Calculated properties

ThCuSi [P63/mmc]; DFT-PBE; ΔH$_{f}$: -0.65 eV atom⁻¹
K2TeI2Cl4 [I4/m]; DFT (r2SCAN); ΔH$_{f}$: -1.25 eV atom⁻¹
InGa$_{3}$Se$_{2}$S$_{2}$ [P3m1]; rev-vdW-DF2; ΔH$_{f}$: -0.57 eV atom⁻¹
NaSnP [R3m]; DFT (r2SCAN); ΔH$_{f}$: -0.38 eV atom⁻¹